Simulation summary

| Compound | Space group | Case | Theory | Result |
|---|---|---|---|---|
| GdCu8Cd3GaGe3Te4Se12 | Cm | - | r2SCAN+rVV10 | density 5.92 g cm⁻³; decomposition energy (negative if stable) 61 meV atom⁻¹; crystal binding energy relative to isolated atoms 3.53 eV/atom |
| Li2TbYTe4 | P2/m | (31-1) surface | r2SCAN+rVV10 | surface energy 0.5 J/m2 |
| Sr4Al6O12S | I-43m | - | r2SCAN+rVV10 | density 3.09 g cm⁻³; decomposition energy (negative if stable) 23 meV atom⁻¹; crystal binding energy relative to isolated atoms 6.19 eV/atom |
| (112̄1) Ta₆MoN₇ surface | P6̄2m | - | DFT (r2SCAN) | surface energy 2.6 J/m2 |
| CoHfN₂ | P3m1 | - | DFT (r2SCAN) | elastic shear modulus 89 GPa; modulus of elasticity in tension 232 GPa |
| LiBe₂InTe₄ | Pc | - | hybrid DFT (HSE06) | theoretical band gap 2.0 eV |
| La3Lu2Ga3O12 | Ia-3d | - | DFT (r2SCAN) | theoretical band gap 3.5 eV |
| HfTa₂C₃ | C2/m | - | DFT (r2SCAN) | elastic shear modulus 225 GPa; modulus of elasticity in tension 544 GPa |
| Sc₂Sn₂Ta₂N₃ | P3̄m1 | - | DFT (r2SCAN) | E_form -1.2 eV/atom |
| (110) chalcopyrite AgGaSe₂ surface | I4̄2d | - | DFT (r2SCAN) | VBM depth below vacuum 5.9 eV |
| CdGa₄S₇ | C2 | - | DFT (r2SCAN) | theoretical band gap 2.5 eV |
| (211) Ca₃LaO₄ surface | Pm3̄m | - | DFT (r2SCAN) | surface energy 0.8 J/m2 |